{"compound": "W2C", "space_group": "Pbcn", "system": "P substituting for C, 12.5% P", "method": "r²SCAN+rVV10+SOC", "electronic density of states near the Fermi level (within about 0.4 eV) [states/eV per atom]": 0.487}
{"compound": "ordered Sn0.25Si0.75", "space_group": "Pmmn, No. 59", "system": "(100) facet, 10.1 Å thick hydrogen-passivated film", "method": "HSE06", "IP [eV]": 5.0}
{"compound": "La2YCu3O6", "space_group": "C2/m", "system": "(110) surface, 3.6 Å film", "method": "PBEsol", "calculated smallest valence-to-conduction band gap at the same k-point [eV]": 1.937}
{"compound": "TaPt6Ga", "space_group": "P4/mmm", "system": "neutral Pt vacancy (next to 4 Ga and 8 Pt), 32-atom cell", "method": "r²SCAN", "electronic density of states near the Fermi level (within about 0.4 eV) [states/eV per atom]": 0.303}
{"compound": "Ni3Ag3Sn2", "space_group": "R-3m", "system": "(11-20) surface, 10.9 Å film", "method": "SCAN+rVV10", "workfunction [eV]": 4.7}
{"compound": "TiWO4", "space_group": "P21212, No. 18", "system": "(100) facet, 9.3-Å-thick slab", "method": "SevenNet-l3i5 (machine-learned potential)", "surface energy [J m-2]": 1.2}
{"compound": "In3Al2ScN6", "space_group": "P31m, No. 157", "method": "PET-MAD-S 1.6 (machine-learned potential)", "K_0 [GPa]": 163}
{"compound": "CaAu10Ag2", "space_group": "P-1", "system": "neutral Au-on-Ag antisite, 26-atom cell", "method": "PBEsol", "electronic density of states near the Fermi level (within about 0.4 eV) [states/eV per atom]": 0.254}
{"compound": "barium ruthenium trioxide", "space_group": "P63mc, No. 186", "method": "r²SCAN", "electronic density of states near the Fermi level (within about 0.4 eV) [states/eV per atom]": 0.579}
{"compound": "Zn2AuMn", "space_group": "I-4m2, No. 119", "system": "(100) facet, 6.0-Å-thick slab", "method": "r²SCAN", "electronic density of states near the Fermi level (within about 0.2 eV) [states/eV per atom]": 0.472, "maximum site-projected spin moment [Bohr magnetons]": 4.397}
{"compound": "ordered InP0.4As0.6", "space_group": "I-4m2, No. 119", "method": "PET-OMat-S+D3(BJ) (machine-learned potential)", "modulus of rigidity (Hill average) [GPa]": 27.29, "E_VRH [GPa]": 70.67, "elastic modulus C11 [GPa]": 100.9, "elastic modulus C12 [GPa]": 26.07, "elastic modulus C13 [GPa]": 45.71, "elastic modulus C33 [GPa]": 79.92}
{"compound": "Ba2ZnSn", "space_group": "P21/m", "system": "(010) surface, 12.0 Å film", "method": "PBEsol", "electron affinity (EA) [eV]": 2.6}
{"compound": "La2Ir2ZnPd", "space_group": "C2/m", "method": "PBEsol", "K_0 [GPa]": 140}
{"compound": "La5As4Bi", "space_group": "I4/mmm, No. 139", "system": "(110) facet, 6.2-Å-thick slab", "method": "HSE06", "IP [eV]": 3.9}
{"compound": "AuZr3", "space_group": "P4/mmm, No. 123", "system": "(110) facet, 11.3-Å-thick slab", "method": "LDA", "workfunction [eV]": 4.1}
{"compound": "kotulskite (PdTe)", "space_group": "P63/mmc", "system": "Si substituting for Pd, 1 in 16", "method": "SevenNet-0 (machine-learned potential)", "substitutional energy [eV]": 0.7}